4H-carborundum, oxygen–titanium complex (O_C–Ti_Si), 4H polytype, charge +1, spin 1/2, on the hexagonal site of C and the quasi-cubic site of Si, about Cs symmetry, nucleus: Si with 4 C at 1.85 to 1.91 Å, 3.23 Å from the atom with the most spin, mean of 2 alike; HSE06 hybrid DFT (remark: the isotropic part lacks core polarization); weakest principal silicon-29 hyperfine coupling -11.3 MHz; ²⁹Si hyperfine parameter A2 (principal values ordered by magnitude) -11.9 MHz; largest-magnitude principal component of A(²⁹Si) -13.7 MHz